{"compound": "ScBi2S4Br", "space_group": "C2/m", "system": "neutral S-on-Bi antisite, 48-atom cell", "method": "MS2", "net spin moment of the cell [μB]": 1, "largest spin moment on one atom [μB]": 0.177}
{"compound": "Sb4Te3", "space_group": "R-3m", "system": "P substituting for Sb (site 2 of 4), 1 in 32", "method": "r2SCAN+rVV10", "substitution energy [eV]": 0.9}
{"compound": "Ca6Si2SO", "space_group": "C2/m", "method": "HSEsol", "remark": "doubtful: it includes the strain energy of another functional's geometry", "energy of mixing from Ca3SiO and Ca3SiS in the Imma structure [meV/atom]": 37.71}
{"compound": "Ag5Cu3", "space_group": "I4mm", "system": "(100) surface, 3.9 Å film", "method": "WC", "calculated band gap [eV]": 0.0}
{"compound": "TiW5Cu2", "space_group": "P-4m2", "method": "HSE06 hybrid DFT", "density of states within about 0.4 eV of the Fermi level [states/eV per atom]": 0.760}
{"compound": "Pb3SnSe3Te(110) surface", "space_group": "P4mm", "system": "slab thickness = 6.3 Å", "method": "WC", "remark": "doubtful: it includes the strain energy of another functional's geometry", "surface energy [J/m2]": 0.2}
{"compound": "RbBS2", "space_group": "R-3c", "system": "(11-20) surface, 7.9 Å film", "method": "r2SCAN meta-GGA", "electron affinity [eV]": 1.1}
{"compound": "RuNi2Cu2", "space_group": "R-3m", "system": "(11-20) surface, 5.1 Å film", "method": "HSE06 hybrid DFT", "density of states within about 0.2 eV of the Fermi level [states/eV per atom]": 0.455}
{"compound": "Au4Cu", "space_group": "I4/mmm", "method": "PET-MAD-S 1.6 (machine-learned potential)", "remark": "without LO-TO splitting", "highest zone-center phonon frequency [cm-1]": 181}
{"compound": "LaYIn6", "space_group": "P4/mmm", "system": "aluminum-for-indium substitution (next to 8 In, 2 La and 2 Y), substitution level 1/24", "method": "HSE06 hybrid DFT", "substitution energy [eV]": 0.4}
{"compound": "BaAu2InSn(110) surface", "space_group": "P4/nmm", "system": "slab thickness = 7.3 Å", "method": "WC", "work function [eV]": 3.3}
{"compound": "Cs4BeP2", "space_group": "R-3m", "system": "neutral missing beryllium atom, relative to the pure elements, supercell of 28 atoms", "method": "LAK", "remark": "doubtful: it includes the strain energy of another functional's geometry", "formation energy [eV]": 1.6}